| Crystal | Symmetry | Case | Method | Remark | Result | observed |
|---|---|---|---|---|---|---|
| AlAg$_{6}$Mg$_{5}$ | #12 | - | TM | - | electronic density of states near the Fermi level (within about 0.4 eV) 0.270 states/eV per atom | - |
| scheelite-type SrMoO4 | I41/a | Sc substituting for Mo, 1 in 4 | PBEsol | doubtful: it relaxed to a cell whose proportions differ from the given one's by over 8% | ΔE$_{sub}$ 4.86 eV | - |
| Mg8Cu5AuGe2 | C2/m | - | r2SCAN | - | ΔH$_{f}$ -0.14 eV/atom | - |
| Sn$_{2}$BaO$_{3}$ | #15 | - | r²SCAN+D3(BJ) | - | calculated electronic band gap 1.35 eV | - |
| Cu$_{3}$Ti$_{5}$ | #123 | - | PBEsol | - | electronic density of states near the Fermi level (within about 0.4 eV) 0.916 states/eV per atom | - |
| Zn$_{4}$RbP$_{3}$ | #166 | O$_{\mathrm{i}}^{0}$ center, 32-atom cell, chemical potentials of the pure elements | PBEsol | - | defect formation enthalpy ΔH$_{f}$ -2.01 eV | - |
| Sc4Au3In | R-3m | neutral Au vacancy (14-fold site), 32-atom cell, from the pure elements | HSE06 | doubtful: it includes the strain energy of another functional's geometry | defect formation enthalpy ΔH$_{f}$ 2.28 eV | - |
| Bi$_{3}$SbSe$_{3}$Te$_{3}$ | #8 | - | rVV10 | - | calculated E$_{LUMO}$ − E$_{HOMO}$ 0.188 eV | - |
| NiScLaS$_{3}$ | #11 | (010) facet, 3.7 Å slab | r2SCAN | - | calculated electronic band gap 1.06 eV | - |
| In$_{4}$Sr$_{3}$O$_{9}$ | #155 | - | SevenNet-0+D3(BJ) (machine-learned potential) | - | mean atomic volume 14.9 Å³/atom | - |
| Sn$_{2}$AsTe | #160 | Ge$_{\mathrm{As}}$ center, on 1 of 7 sublattice sites | PBEsol | - | ΔE$_{sub}$ 0.38 eV | - |
| Sn$_{2}$ZrSc$_{3}$ | #115 | Vac$_{\mathrm{Zr}}^{0}$ center, 24-atom cell, chemical potentials of the pure elements | vdW-DF-C09 | doubtful: it includes the strain energy of another functional's geometry | defect formation enthalpy ΔH$_{f}$ 1.86 eV | - |
| Pd5Ni | R32 | (10-10) surface, 8.1 Å film | HSE06 | doubtful: it includes the strain energy of another functional's geometry | surface energy σ 1.28 J/m^2 | - |
| Pb2SnSeTe2 | P1 | neutral Se vacancy (next to 4 Pb and 2 Sn), 24-atom cell, from the pure elements | r2SCAN | doubtful: it includes the strain energy of another functional's geometry | defect formation enthalpy ΔH$_{f}$ 2.37 eV | - |
| Pd$_{6}$Pt$_{2}$Nb | #12 | - | PET-OMAD-S (machine-learned potential) | - | ΔH$_{f}$ -0.34 eV/atom | - |
| Nb$_{2}$CN | #36 | - | MS-B86bl | doubtful: it includes the strain energy of another functional's geometry | ΔH$_{f}$ -0.64 eV/atom | - |
| AlIn$_{4}$CuSe$_{8}$ | #111 | S$_{\mathrm{Se}}$ center (next to 1 Cu and 2 In), on 1 of 16 sublattice sites | DD-r²SCANH | - | calculated max. energy gap near E$_{F}$ 1.409 eV; calculated E$_{LUMO}$ − E$_{HOMO}$ 1.409 eV | - |
| TeP2O6F2 | P-3 | sheet, 1 layer | rev-vdW-DF2 | - | ionisation energy 7.78 eV | - |
| Ti2NbMo3 | Amm2 | (010) surface, 8.7 Å film | PBEsol | - | calculated electronic band gap 0.00 eV | - |
| La3Si2CO9F3 | Amm2 | - | r2SCAN | - | ΔH$_{f}$ -3.22 eV/atom | - |
| SrRhPdP2 | I-4m2 | Zn substituting for Pd, 1 in 5 | r2SCAN | - | electronic density of states near the Fermi level (within about 0.4 eV) 0.539 states/eV per atom | - |
| NiSr$_{2}$O$_{3}$Cl | #129 | - | r²SCAN+rVV10 | doubtful: it includes the strain energy of another functional's geometry | ΔH$_{f}$ -2.42 eV/atom | - |
| PbAgI$_{3}$ | #36 | - | HSE06+D3(BJ) | - | calculated electronic band gap 3.13 eV | - |
| VAu | P21/m | (100) surface, 5.5 Å film | HISS | - | electronic density of states near the Fermi level (within about 0.2 eV) 0.557 states/eV per atom | - |
| Y3AlSe2 | Immm | (001) surface, 6.3 Å film | LDA | - | surface energy σ 1.34 J/m^2 | - |
| NbRu3Si2 | P4/mmm | Mo substituting for Nb, 1 in 4 | PET-OMAD-S (machine-learned potential) | - | ΔE$_{sub}$ 0.41 eV | - |
| Mn$_{5}$Ti$_{3}$ | #229 | - | MACE-MPA-0 (machine-learned potential) | - | mean atomic volume 12.8 Å³/atom | - |
| Al$_{2}$Se$_{3}$ (aluminum selenide) | #109 | Vac$_{\mathrm{Al}}^{0}$ center, cell size N$_{atoms}$ = 30 | PBEsol | - | calculated max. energy gap near E$_{F}$ 1.313 eV; calculated E$_{LUMO}$ − E$_{HOMO}$ 0.000 eV | undoped Al2Se3 (defect wurtzite, P63mc): band gap = 3.1 eV (300 K) |
| Ga$_{5}$InMg$_{6}$ | #12 | Ga$_{\mathrm{i}}^{0}$ center, cell size N$_{atoms}$ = 24 | optB86b-vdW | - | electronic density of states near the Fermi level (within about 0.4 eV) 0.358 states/eV per atom | - |
| Ru$_{5}$Sc$_{6}$Ge | #71 | (001) facet, 6.7 Å slab | HSE06 | - | workfunction 4.14 eV | - |
| LaIrSn3 | I4mm | (100) surface, 4.8 Å film | HSE12s | doubtful: it includes the strain energy of another functional's geometry | surface energy σ 0.88 J/m^2 | - |
| Sb$_{4}$CuNiC$_{2}$S$_{4}$ | #8 | - | optPBE-vdW | - | electronic density of states near the Fermi level (within about 0.4 eV) 0.445 states/eV per atom | - |